Crystal  Symmetry  System  Method  Remark  Result
Sr2Pt3NiAl4  C222  La substituting for Sr, substituted fraction x = 1/6  HSE06 hybrid DFT  -  substitution energy -0.85 eV
La2Pd3InSn4  P-4m2  neutral In-on-Sn antisite (site 1 of 3), 30-atom cell  WC  -  mean density of states in a window of roughly ±0.4 eV centred on EF 0.407 states/eV per atom
Sr3AlO  Pm-3m  neutral H in an interstitial position, simulation box of 40 atoms  DFT (PBEsol)  -  mean density of states in a window of roughly ±0.4 eV centred on EF 0.628 states/eV per atom
In2CrO6  I-42m  -  DD-r2SCANH  -  median energy of optical transitions 7.302 eV
Y6In2O  Fm-3m  Pb substituting for In, substituted fraction x = 1/8  rev-vdW-DF2  -  mean density of states in a window of roughly ±0.4 eV centred on EF 0.948 states/eV per atom
NiSe  -  (0001) slab, roughly 8 angstroms thick  DFT (PBEsol)  -  lattice parameter a 8.776 angstrom; average distance from each atom to its closest neighbor 2.240 angstrom; thickness between the outermost atoms 5.744 angstrom
Ti2InN  P63/mmc  Co substituting for Ti, substituted fraction x = 1/16  r2SCAN meta-GGA  -  lattice parameter a 3.075 angstrom; unit-cell parameter c 13.93 angstrom; mean dopant-site bond length (CN = 3) 2.199 angstrom; per-atom volume change ΔV/V0 -0.315 %
BaPbHgO2Br2  Cm  -  DFT (PBEsol)  -  B0 35 GPa
Ge3SiC4  P-6m2  neutral missing Si atom, 32-atom supercell, elemental reference states  r2SCAN+D3(BJ)  -  formation enthalpy 7.95 eV
YbAu3  Pmmn  -  BEEF-vdW  doubtful  mean density of states in a window of roughly ±0.2 eV centred on EF 0.314 states/eV per atom
RuRh3  I4/mmm  neutral missing Ru atom, simulation box of 32 atoms  MS0  -  mean density of states in a window of roughly ±0.4 eV centred on EF 1.135 states/eV per atom
Ba7BiSb2O2  I4/mmm  neutral H in an interstitial position, simulation box of 24 atoms  r2SCAN meta-GGA  -  largest atomic shift in the host crystal 0.328 angstrom
Ga5AlN6  C222  neutral N interstitial, simulation box of 24 atoms  DD-r2SCANH  -  theoretical electronic gap between occupied and empty levels 2.665 eV; total spin magnetic moment of the cell 1 μB; largest atomic spin magnetic moment 0.415 μB
Lu2Cu2SrPbSe6  Amm2  -  WC  doubtful  conduction-band effective mass 0.54 m0
Ba2Pt3AuGa4  P-4m2  -  r2SCAN+SOC  -  mean density of states in a window of roughly ±0.4 eV centred on EF 0.515 states/eV per atom
L12 TaCo3  -  Pb substituting for Ta, substituted fraction x = 1/8  r2SCAN meta-GGA  -  lattice parameter a 3.616 angstrom; mean dopant-site bond length (CN = 12) 2.610 angstrom; per-atom volume change ΔV/V0 1.337 %